Calculated properties

compound	case	functional	remark	Br 3d5/2 BE shift (reference: Br attached to Si in SiBr4 vapor) [eV]	ΔBE_initial(Br 3d5/2) vs. Br bonded to Si in SiBr4(g) [eV]	final-state effect on the Br 3d5/2 core-electron binding energy shift from Br bonded to Si in gaseous SiBr4 [eV]
hydroxylated m-HfO2(-111) with terminal and bridging OH coverages of 2.3 and 2.3 nm⁻²	Br atom (in Br3Si; bonded to Si, and to Hf of the surface; one of 2 alike) of reacted SiBr4 (split into Br3Si (on Hf and O) and Br (on Hf)), surface concentration Γ = 0.76 nm⁻²	r2SCAN ΔSCF on r2SCAN+rVV10 geometries	not checked against measurements; other products may be lower	-1.84	-0.52	-1.32